First-principles data

r²SCAN+rVV10, without spin-orbit coupling, averaged at 300 K, over all directions predicts that orthorhombic Cd₂ZnS₃ (Imm2) has an avg. m_h* of 0.77 m_e.
the study of doping limits (r²SCAN+rVV10, against HSE06's band edges) predicts that Sr2MgTeO6 (I4/m) has a p-type pinning energy relative to the VBM of 0.71 eV.
r²SCAN+rVV10 gives rhombohedral Tl₂MoI₆ (R3̄) a calculated band gap of 0.00 eV.
DFT-r2SCAN predicts that monoclinic HfNb₃C₄ (C2/m) has a volume of 11.5 Å^3/atom.
DFT-r2SCAN gives tetragonal BaMn₂Sn₂ (I4/mmm) a volumetric mass density of 6.05 g/cm^3, an energy relative to competing phases of -19 meV/atom, an E_coh of 3.44 eV per atom and a density of states at the Fermi energy of 0.14 per eV per atom.
DFT-r2SCAN predicts that orthorhombic La₃BiO₇ (Cmcm) has a magnetization M of 0.00 Bohr magnetons per atom.
the study of doping limits (r²SCAN, against HSE06's band edges) predicts that TaVO5 (Pnma) has an n-type Fermi-level limit below E_C of -0.30 eV and a p-type pinning energy relative to the VBM of 1.47 eV.
the single-layer tool (HSE06, on r²SCAN+rVV10's structure) predicts that monoclinic Ge₂Te₃ (C2/m) has a free-standing single-layer band gap calculated with the HSE06 hybrid functional of 1.90 eV.
DFT-r2SCAN gives rhombohedral Fe₁₂GaSi₃ (112̄3) (R3̄m) a surface energy per unit area of 2.15 J/m2.
DFT-r2SCAN gives tetragonal Ag₂GaAlSe₄ (I4̄) a modulus of rigidity (G) of 17 GPa and an E of 47 GPa.
DFT-r2SCAN predicts that tetragonal ordered Mg₀.₂Cd₀.₈Te (I4̄) (elements: metals) has a lowest antisite pair formation energy of 0.00 eV.
DFT-r2SCAN predicts that monoclinic Sc₆Se₅ (131) (C2/m) has a WF of 3.12 eV.